r²SCAN+rVV10 with HSE06 band edges predicts that F-43m BeS(110) on I4/mmm Bi2O2Se(103) has a valence-band offset (film minus the substrate) of -0.407 eV and a conduction-band offset (film minus the substrate) of 2.72 eV.